crystal & symmetry & theory & result \\
\hline
barylite-2O BaBe2Si2O7 & - & r2SCAN & stiffness coefficient c11 203 GPa; stiffness coefficient c12 56.7 GPa; stiffness coefficient c13 47.7 GPa; stiffness coefficient c22 163 GPa; stiffness coefficient c23 35.2 GPa; stiffness coefficient c33 199 GPa \\
Ti3NbO8 (titanium niobium oxide) & P2/m, monoclinic & r2SCAN+U & stiffness coefficient c44 109 GPa; stiffness coefficient c55 211 GPa; stiffness coefficient c66 115 GPa; stiffness coefficient c15 -0.1 GPa; stiffness coefficient c25 -25.5 GPa; stiffness coefficient c35 3.9 GPa \\
Cu-Au compound Cu4Au3 & Immm, orthorhombic & r2SCAN & stiffness coefficient c44 68.2 GPa; stiffness coefficient c55 37.8 GPa; stiffness coefficient c66 66.4 GPa \\
NaTc12Br25 & P-1 & r2SCAN+rVV10 & stiffness coefficient c44 13.2 GPa; stiffness coefficient c55 6.9 GPa; stiffness coefficient c66 7.0 GPa; stiffness coefficient c14 2.3 GPa; stiffness coefficient c15 -1.0 GPa; stiffness coefficient c16 1.4 GPa \\
La3Mg2Al7 & R-3m & r2SCAN & stiffness coefficient c11 132 GPa; stiffness coefficient c12 29.5 GPa; stiffness coefficient c13 35.2 GPa; stiffness coefficient c33 136 GPa; stiffness coefficient c44 53.3 GPa; stiffness coefficient c14 -2.2 GPa \\
Ca5Mg4Ag & P4/mmm & r2SCAN & stiffness coefficient c11 41.2 GPa; stiffness coefficient c12 19.9 GPa; stiffness coefficient c13 25.4 GPa; stiffness coefficient c33 33.5 GPa; stiffness coefficient c44 24.7 GPa; stiffness coefficient c66 21.1 GPa \\
Nd6Si4S17 & P-1, triclinic & r2SCAN & stiffness coefficient c11 73.7 GPa; stiffness coefficient c12 41.0 GPa; stiffness coefficient c13 34.3 GPa; stiffness coefficient c22 77.7 GPa; stiffness coefficient c23 41.3 GPa; stiffness coefficient c33 84.5 GPa \\
Y2Al2GeSi & Amm2 & r2SCAN & stiffness coefficient c11 201 GPa; stiffness coefficient c12 34.2 GPa; stiffness coefficient c13 40.0 GPa; stiffness coefficient c22 182 GPa; stiffness coefficient c23 60.6 GPa; stiffness coefficient c33 163 GPa \\
C2H6Br2S & P2_1/c, monoclinic & r2SCAN+rVV10 & stiffness coefficient c11 15.9 GPa; stiffness coefficient c12 8.2 GPa; stiffness coefficient c13 7.9 GPa; stiffness coefficient c22 17.7 GPa; stiffness coefficient c23 9.7 GPa; stiffness coefficient c33 16.3 GPa \\
Sr-Pb compound Sr2Pb3 & P4/mbm, tetragonal & r2SCAN & stiffness coefficient c11 49.8 GPa; stiffness coefficient c12 37.8 GPa; stiffness coefficient c13 17.6 GPa; stiffness coefficient c33 64.8 GPa; stiffness coefficient c44 20.2 GPa; stiffness coefficient c66 15.6 GPa \\
LaMgCuSi2 (lanthanum magnesium copper silicide) & I-4m2, tetragonal & r2SCAN & stiffness coefficient c11 155 GPa; stiffness coefficient c12 50.9 GPa; stiffness coefficient c13 55.3 GPa; stiffness coefficient c33 138 GPa; stiffness coefficient c44 64.7 GPa; stiffness coefficient c66 56.3 GPa \\
MgTeO4 & Pnc2, orthorhombic & r2SCAN & stiffness coefficient c11 265 GPa; stiffness coefficient c12 82.3 GPa; stiffness coefficient c13 60.5 GPa; stiffness coefficient c22 238 GPa; stiffness coefficient c23 130 GPa; stiffness coefficient c33 295 GPa \\